Computed values

[DFT-HSE06] Y2NH3 (Pn-3m, no. 224): calculated E_g = 0.89 eV
[DFT-r2SCAN] Ca7FeHf6N14 (P-1, no. 2): calculated E_g = 0.44 eV
[r2SCAN+rVV10] NbMoSe (P4/nmm, no. 129): calculated E_g = 0.00 eV
[DFT-PBEsol] RhIn3Te (Pnma, no. 62): calculated E_g = 0.00 eV
[DFT-HSE06] NaErPd6O8 (Pm-3, no. 200) (remark: 4f levels left out): calculated E_g = 0.50 eV
[DFT-r2SCAN] Zn16Sn8Si8BiP31 (P1): calculated E_g = 1.23 eV
[DFT-HSE06] Li31MnO8SeCl15 (Cm, no. 8): calculated E_g = 4.63 eV
[DFT-r2SCAN] Ta4V2Ni16Ge7 (I4/mmm, no. 139): calculated E_g = 0.00 eV